| Formula | Symmetry | Case | Functional | Remark | Result | measured |
|---|---|---|---|---|---|---|
| Sn$_{7}$Si$_{9}$ | Cm, No. 8 | neutral vacancy on the Sn sublattice (site 5 of 7), 48-site supercell | r2SCAN+rVV10 | doubtful: the moment doesn't fit the electron count, so bands are partly filled on this k-mesh | calculated gap between the highest occupied and lowest unoccupied levels 0.000 eV | - |
| InSnBi | P3m1 | neutral Sn vacancy, 27-atom cell | OFR2 | - | average DOS within approximately ±0.4 eV of the Fermi level 0.531 states/eV per atom | - |
| Ca$_{3}$Pd$_{2}$Au | P4/mmm, No. 123 | - | GGA-PBEsol | without LO-TO splitting | highest Γ-point phonon frequency 232 cm⁻¹ | - |
| Ti$_{5}$Te$_{4}$ | I4/m, No. 87 | (101) facet, 6.9 Å slab | r²SCAN | - | average DOS within approximately ±0.2 eV of the Fermi level 0.919 states/eV per atom | - |
| rock-salt zirconium mononitride | Fm$\bar{3}$m, No. 225 | - | HSE06 | - | average DOS within approximately ±0.4 eV of the Fermi level 0.264 states/eV per atom | - |
| Hf$_{2}$NiGeSi | C2/m, No. 12 | (010) facet, 5.8 Å slab | HSE06 | - | calculated band gap 0.0 eV | - |
| CuI$_{2}$Br | P2$_{1}$/m, No. 11 | - | PET-MAD-S 1.6 (machine-learned potential) | - | lowest ω$_{opt}$(Γ) (< 0 if imaginary) 26.57 cm⁻¹ | - |
| Ti$_{2}$NbMo$_{3}$ | C2, No. 5 | Fe at the Mo position (next to 6 Mo, 4 Nb and 4 Ti), 1 in every 12 substituted | HSE06 | - | average DOS within approximately ±0.4 eV of the Fermi level 0.639 states/eV per atom | - |
| TlSbF$_{6}$ (thallium hexafluoroantimonate) | C2/m, No. 12 | (100) facet, 7.6 Å slab | HSE12s | - | ionization potential 9.5 eV | - |
| Ca4Ir | I41/amd | Ni substituting for Ir, 1 in 6 | r²SCAN | - | average DOS within approximately ±0.4 eV of the Fermi level 0.595 states/eV per atom | - |
| D024 TiPt$_{3}$ | - | Sr at the Ti position (site 2 of 2), 1 in every 12 substituted | GGA-PBEsol | - | substitutional energy 2.0 eV | - |
| MgAu3Zn4 | C2/m | - | GGA-PBEsol | without LO-TO splitting | highest Γ-point phonon frequency 280 cm⁻¹ | - |
| chalcopyrite silver aluminium sulfide | I$\bar{4}$2d, No. 122 | vanadium at the Al position, 1 in every 8 substituted | LDA | - | total magnetization of the cell 2 Bohr magnetons; largest on-site spin moment 1.903 Bohr magnetons | - |
| SrMg$_{2}$InGe | I4mm, No. 107 | - | PET-OMat-S (machine-learned potential) | without LO-TO splitting | highest Γ-point phonon frequency 239 cm⁻¹ | - |
| Hg$_{6}$SSe$_{2}$Te$_{3}$ | P1, No. 1 | - | HSE06 | - | calculated gap between the highest occupied and lowest unoccupied levels 0.000 eV | - |
| InGa$_{7}$P$_{5}$As$_{3}$ | Cm, No. 8 | neutral vacancy on the P sublattice (site 5 of 5), pure-element reservoirs, 32-atom supercell | PET-OMAD-S (machine-learned potential) | - | formation enthalpy 2.9 eV | - |
| La$_{4}$Ga$_{2}$Al | R$\bar{3}$m, No. 166 | (10$\bar{1}$1) facet, 13.3 Å slab | SOGGA | - | average DOS within approximately ±0.2 eV of the Fermi level 0.897 states/eV per atom | - |
| HgZn$_{2}$Se$_{3}$ | Cc, No. 9 | S at the Se position (site 2 of 3), 1 in every 18 substituted | DSH | - | calculated largest spacing between adjacent energy levels near the Fermi level 1.839 eV; calculated gap between the highest occupied and lowest unoccupied levels 1.839 eV | - |
| HfTaNb | P3m1, No. 156 | neutral vacancy on the Nb sublattice, pure-element reservoirs, 27-atom supercell | rMS-RPBEl | doubtful: it includes the strain energy of another functional's geometry | formation enthalpy 2.3 eV | - |
| MnFe | P$\bar{6}$m2, No. 187 | - | PBEsol+SOC | - | average DOS within approximately ±0.2 eV of the Fermi level 1.165 states/eV per atom | - |
| Cd$_{4}$ZnSe$_{2}$Te$_{3}$ | R3m, No. 160 | - | optPBE-vdW | doubtful: it includes the strain energy of another functional's geometry | ΔH$_{f}$ -0.5 eV/atom | - |
| Pb5SSe3Te | Cm | (010) surface, 4.3 Å film | r²SCAN | - | electron affinity χ 3.1 eV | - |
| Nb2WMo | F-43m | - | SevenNet-0 (machine-learned potential) | - | lowest ω$_{opt}$(Γ) (< 0 if imaginary) 90.16 cm⁻¹ | - |
| PdNiP | P4/nmm | (100) surface, 10.7 Å film | r²SCAN | - | surface energy γ 0.9 J/m2 | - |
| Eu$_{2}$O$_{2}$S | P$\bar{3}$m1, No. 164 | (10$\bar{1}$1) facet, 5.9 Å slab | HISS | doubtful | electron affinity χ 1.4 eV | - |
| Mn3Si | Pmmn | neutral Mn vacancy (site 1 of 2), 32-atom cell | PBEsol+DMFT | - | largest lasting magnetic moment of any d shell in the paramagnetic regime 2.309 Bohr magnetons; maximum equal-time d-shell moment 2.870 Bohr magnetons | - |
| Ta4Cr2C3 | P3m1 | neutral Cr interstitial, 36-atom cell, from the pure elements | PET-OMat-S (machine-learned potential) | - | formation enthalpy 3.5 eV | - |
| Zr2VAl3 | R-3m | neutral Al vacancy, 24-atom cell | GGA-PBEsol | - | average DOS within approximately ±0.4 eV of the Fermi level 0.944 states/eV per atom | - |
| LaPtCu4 | P-6m2 | Co substituting for Pt, 1 in 6 | r2SCAN+rVV10 | - | substitutional energy 2.0 eV | - |
| V2RhPd2 | I4/mmm | (110) surface, 5.7 Å film | HSE06 | - | average DOS within approximately ±0.2 eV of the Fermi level 0.838 states/eV per atom | - |
| SrH$_{2}$PbO$_{2}$Br$_{2}$ | Cm, No. 8 | (010) facet, 6.0 Å slab | r²SCAN | - | calculated E$_{g}$^dir 3.658 eV | - |
| Fe$_{5}$Si$_{3}$ | P6$_{3}$/mcm, No. 193 | - | r²SCAN | - | length of lattice vector a 6.706 angstrom; unit cell dimension c 4.659 angstrom | a = 6.755, c = 4.716 Å (Mn5Si3 type) |